We ran ωB97M-V/C-PCM//B3LYP-D4 on the aqueous oxidation of the Ge-Si bond of Ge(OH)-Si at a corner of a ten-atom cage cut from silicon and capped with H, as on a (111) face, with Si elsewhere (a cluster model of SiGe) by HO2⁻ (with 3 extra water molecules treated explicitly, 1 mol L⁻¹ etchant, oxidation via a multistep mechanism) (remark: this method missed its lab check) and found that its ΔG of the reactant complex vs. separated reactants (25 °C) is 3.5 kJ/mol, its Gibbs free energy of the first transition state (Si-O bond formation) relative to the separated reactants at 25 °C is 24.7 kJ/mol, its relative Gibbs energy of the intermediate (bond unbroken, 25 °C, separated reactants = 0) is -15.9 kJ/mol, its Gibbs energy of the second transition state relative to the separated reactants (Ge-O forms, Ge-Si breaks and O-O breaks, 25 °C) is 12.6 kJ/mol and its ΔG of the product complex vs. separated reactants (25 °C) is -418.3 kJ/mol. When a C atom (bonded to 3 H and N; C-N 1.45 Å; one of 3 alike) of intact adsorbed Hf(NEtMe)4 on dried non-crystalline SiO₂ with strained, surface-exposed Si and free OH at an areal density of 1.4 nm⁻² (coverage 0.69 × 10¹⁴ cm⁻²) is calculated with PBEsol ΔSCF on r²SCAN+rVV10 geometries (remark: not checked against measurements; one small patch, and a learned potential made the glass; the surface is metastable, as it has a lower form; at best metastable, as a reacted form is lower), the carbon 1s core-electron binding-energy shift relative to C bonded to 3 H and N in gaseous Hf(NEtMe)4, averaged over 4 such atoms is 0.29 eV. We ran LAK ΔSCF on r²SCAN geometries on a Zn atom (with a share of the trapped electrons; neighbours O at 1.95, 1.99 and 2.08 Å; nearest metal Zn at 2.48 Å; 1.68 Å from the defect) at an O vacancy (charge 0; the missing O was bonded to 4 Zn; nearest metals Zn at 1.6 Å, Zn at 1.7 Å, Zn at 1.8 Å, Zn at 2.4 Å and Zn at 3.4 Å) in non-crystalline In-Zn oxide of metal composition In:Zn = 1:2 (remark: not checked against measurements; a learned potential made the glass) and found that its Zn 2p core-level shift (CLS) from the mean Zn binding energy in the pristine film is -0.13 eV. When an extra Sr atom in amorphous AlN (charge 0, mean over cells' lowest sites) is calculated with DD-PBE0 on r²SCAN geometries (remark: not checked against measurements; a learned potential made the glass; the glass settled further in some cells), the solution energy with a gas-phase Sr atom as reference is -0.38 eV. When a Zn atom (neighbours O at 1.92, 2.03 and 2.07 Å; H at 1.60 Å; nearest metal Zn at 2.56 Å; 1.6 Å from the defect) at interstitial H (charge -1; as H on metal; nearest metals Zn at 1.6 Å, Zn at 1.8 Å, Ga at 2.9 Å, Zn at 3.2 Å and Zn at 3.3 Å) in non-crystalline Ga-Zn oxide of metal composition Ga:Zn = 1:1 is calculated with r²SCAN (remark: not checked against measurements; a learned potential made the glass; usually not the lowest form at this charge; without the cell's charged background, about 0.2 eV higher per unit of positive charge; with the core hole its sign may differ), the ΔEB(Zn 1s, initial state) with respect to the pristine-film Zn average is 0.37 eV and the defect-induced initial-state shift in the Zn 1s binding energy of the same atom is -0.02 eV. When the band of the rock of CH3 bonded to N (mixed with the rock of CH3 bonded to C; the 3rd highest in wavenumber of 3 such; 2 modes per cell) at the reacting site after the step Hf(NEtMe)4 → Hf(NEtMe)3* + NEtMe* on adsorbate-free β-Si₃N₄(0001) surface (cell area 1.5 nm²) is calculated with r²SCAN+rVV10 (remark: not checked against measurements; the product may have lower forms), the surface-normal component of the infrared intensity per cell is 1.2 km/mol. We ran DD-PBE0 on HSE06 geometries on a complex of H in an interstitial position and H in an interstitial position in cubic O₃Y₂ [Ia3̄, No. 206] (charge +1, spin 1/2, about C1 symmetry, nucleus: Y with 6 O at 2.28 to 2.30 Å and 1 H at 2.44 Å, 2.44 Å from the atom with the most spin) (remark: this charge is never the stable one) and found that its spin-up minus spin-down electron count in the atom's Voronoi cell is -0.002 electrons. When an O vacancy plus 2 H near the a-HfO₂/a-SiO₂ heterointerface, model 2 (a-HfO₂ side of interface 1, d = 1.0 Å) is calculated with HSE06 (remark: one site in one model; a metastable level; this method missed its lab check), the +2/+1 trap level above the valence band edge of amorphous HfO₂ is 4.71 eV and the +1/0 trap level above the valence band edge of amorphous HfO₂ is 1.76 eV. When a normal Ge–Ge bond close to the interface between a nitrided GeO₂ film and a (001)-oriented Ge substrate (0.1 Å from interface 2 in a-GeO₂, coordinated by 3 Ge and 1 O) is calculated with HSE06 (remark: one site in one model; one charge is only metastable; this method missed its lab check; includes rebonding), the total mass-weighted displacement, 0/-2 is 17.0 amu^½ Å. We ran ωB97X-D3(BJ) on the transition state of the gas-phase ligand exchange NbH3F2 + SiH4 → NbH4F + SiH3F (singlet path) and found that its imag. freq. (abs. value) is 278 cm-1, its niobium–silicon interatomic distance for the additional bond joining the reactants is 2.66 Å, its order of the additional niobium-silicon bond between the two reacting species from Mayer analysis is 0.38, its niobium–hydrogen interatomic distance for the additional bond joining the reactants is 2.22 Å, its order of the additional niobium-hydrogen bond between the two reacting species from Mayer analysis is 0.17 and its net charge of the first reactant fragment from Hirshfeld population analysis is -0.07 e. We ran HSE06 on r²SCAN geometries on a Ga atom (bonded to 4 O at 1.81 to 1.92 Å) in a-InGaZnO (In:Ga:Zn = 1:3:2) (undefected host, quenched structure no. 8) (remark: such values missed their lab check; a learned potential made the glass) and found that its ⁷¹Ga quadrupolar coupling constant C_Q is 13.9 MHz. We ran r²SCAN on an added Al atom in Nb2N [P-31m] (having taken the site of one N, which it pushed off) and found that its QTAIM atomic charge q(Al) is 0.48 e, its local magnetic moment on Al is 0 μB, its Ω_rel is 18.3 Å^3, its minimum Al-Nb distance is 2.38 Å and its minimum Al-N distance is 2.82 Å. When an N vacancy (charge 0; spin moment 1 μB; 2.7 Å into the amorphous Si2N2O from the interface; nearest its centre are O at 0.7 Å, Si at 1.9 Å and Si at 2.1 Å) in a stack of Si2N2O on Si(001) is calculated with PBEsol on HSE06 geometries (remark: atoms' shifts narrowly missed their lab check; one small model of the interface; atoms move off their sites), the defect-induced initial-state O 1s CLS of a single atom at 3.2 Å from the centre of the defect is -0.01 eV, the defect-induced initial-state N 1s CLS of a single atom at 3.4 Å from the centre of the defect is -0.07 eV, the defect-induced initial-state Si 2p CLS of a single atom at 3.4 Å from the centre of the defect is 0.05 eV and the defect-induced initial-state Si 2p CLS of a single atom at 3.5 Å from the centre of the defect is 0.00 eV. We ran LAK on r²SCAN geometries on C-doped InAlP₂ (P-4m2, 6.25% of In sites substituted, 6.8×10²⁰ cm⁻³) (ordered alloy host, neutral periodic dopants, undoped r2SCAN lattice kept, Wyckoff site symmetry m, no SOC) (remark: not checked against measurements; another form is close in energy, and other methods may prefer it) and found that its ΔE on doping of the lowest split CBM level (minority spin) is -0.671 eV, its spectral weight carried by the lowest level split from the bottom of the conduction band, for minority spin is 8 %, its change in energy with doping of the next-to-lowest level split from the bottom of the conduction band, for minority spin is 0.044 eV, its 2nd-lowest Ec sublevel spectral weight (minority spin) is 48 %, its doping-induced energy shift of the 3rd-lowest sublevel of the split conduction band edge, minority spin is 0.188 eV and its SW of the third-lowest conduction-band-edge sublevel, minority spin is 18 %. We ran PBEsol on Te on Ge's site in diamond-cubic Ge [Fd-3m] (neutral) (remark: from a small supercell, whose images affect the defect strongly; the host's gap nearly or wholly closes in this functional; the force constants are rough) and found that its Te–Ge stretching force constant for the 4 nearest Ge neighbors is 3.8 eV/Å². When the band of the antisymmetric deformation of CH3 bonded to C (mixed with the bend of CH bonded to two C and Ru; the highest in wavenumber of 3 such; 7 modes per cell) at the reacting site after the step Cu(acac)2 → Cu(acac)* + acac* on adsorbate-free Ru(0001) (cell area 1.0 nm²) is calculated with r²SCAN+rVV10 (remark: the product may have lower forms), the band composition (share of the assigned motion) is 68 %. When AlH2F adsorbed on Al-terminated D023-ZrAl3(110) is calculated with detailed balance with unit sticking on RPBE//rev-vdW-DF2 (remark: the same calculation in rev-vdW-DF2 missed its lab check on binding energies), the common logarithm of the desorption rate coefficient k_des in s⁻¹ at 200 °C is 0.7, the common logarithm of the desorption rate coefficient k_des in s⁻¹ at 300 °C is 3.5 and the common logarithm of the desorption rate coefficient k_des in s⁻¹ at 400 °C is 5.4. When the reaction Ga(CH3)3(g) → Ga(CH3)2* + CH3* (dissociative adsorption; Ga(CH3)2 goes to the In adatom and CH3 to the In rest atom) at an adatom and the nearest rest atom (bare In and bare In) on clean InN(0001) surface with indium adatoms in a (2×2) arrangement (1.30 nm² surface cell) is calculated with r²SCAN+rVV10, the zero-point energy correction to the reaction energy from the separated reactants to the product is 0.00 eV. We ran r²SCAN on an O atom (bonded to 4 Zn; 3.49 Å from the defect) at an O vacancy with one H 2.5 Å away (charge -1; as H on metal; the missing O was bonded to 1 Ga and 2 Zn; the metals nearest to the vacant site are Zn at 1.3 Å, Ga at 1.7 Å, Ga at 2.8 Å, Zn at 2.9 Å and Zn at 3.4 Å) in a-InGaZnO (In:Ga:Zn = 1:3:6) (remark: not checked against measurements; a learned potential made the glass; metals trap two of the electrons, and in HSE06 such forms are almost never as stable as charge +1; without the cell's charged background, about 0.2 eV higher per unit of positive charge; with the core hole its sign may differ) and found that its ΔEB(O 1s, initial state) with respect to the pristine-film O average is 0.19 eV and its defect-induced initial-state shift in the O 1s binding energy of the same atom is 0.00 eV. We ran HSE06 on Mn in an interstitial position in B₄C [Cm, No. 8] (remark: a lower state may be missing; this method missed its lab check on levels) and found that its no-phonon line energy for hole trapping by the defect in charge state 0 is 1.97 eV, its reorganization energy for hole capture by the q = 0 defect is 0.22 eV, its mean phonon energy ħω for hole capture at q = 0 is 93 meV, its Huang–Rhys factor (lower bound) for hole capture in the 0 charge state is 2.4, its classical barrier for nonradiative hole capture in charge state 0 is 3.50 eV and its free-to-bound emission peak (radiative hole capture, initial q = 0) is 1.75 eV. When an ordered monolayer of the thiol C6H6S (R-SH → RS* + ½ H2, R = phenyl) on bare Cu(110) substrate (surface density 4.46 molecules per nm², 2 in each cell) is calculated with BEEF-vdW on rev-vdW-DF2 geometries (remark: not checked against measurements; without the metal adatoms that real thiolates bind; a thicker slab binds a little more weakly), the reaction energy per molecule relative to the uncoated surface and gas-phase molecules (negative = favorable) is -1.28 eV. We ran RPBE on Al substituting for Ru at the Σ3 (111)[11̄0] symmetric tilt grain boundary in CsCl-type RuAl (solute concentration per unit boundary area: 1.62 nm⁻²) (remark: not checked against measurements) and found that its minimum E_seg with respect to an equivalent bulk RuAl site (negative if bound) is -0.44 eV. We ran HSE06 on a complex of a Zr substitutional on Al and H in an interstitial position in corundum (Al₂O₃) (charge +1, spin 1/2, about C1 symmetry, nucleus: O with 4 Al at 1.88 to 2.00 Å and 1 H at 2.12 Å, 2.12 Å from the atom with the most spin) (remark: this charge is never the stable one) and found that its p contribution to the site's PAW-sphere spin magnetisation is 0.027 electrons. We ran DD-PBE0 on HSE06 geometries on a complex of a W substitutional on Hf and H in an interstitial position in monoclinic HfO₂ [P2₁/c, No. 14] (charge -1, spin 1, about C1 symmetry, nucleus: Hf with 7 O at 2.03 to 2.27 Å, 3.3 Å from the atom with the most spin) (remark: hardly checked against measurements for such a metal; the isotropic part lacks core polarization) and found that its ¹⁷⁷Hf Fermi contact hyperfine interaction is 12.5 MHz and its axial part (A∥ − A_iso)/2 of the ¹⁷⁷Hf hyperfine tensor is 0.36 MHz.